Crystal & Space group & Functional & Shear modulus (Hill average) [GPa] & Young's modulus (Hill average) [GPa] & Elastic constant C11 [GPa] & Elastic constant C12 [GPa] & Elastic constant C44 [GPa] & Poisson's ratio (Hill average) \\
\hline
MgZnIn4O8 & F-43m, #216 & PET-OMAD-S (machine-learned potential) & 49.32 & 132.4 & 188.2 & 116.0 & 60.78 & 0.342 \\